Computed values

Task: estimate the r²SCAN result for melilite-type Na2ZnV2O7.
Answer: formation energy -2.35 eV atom⁻¹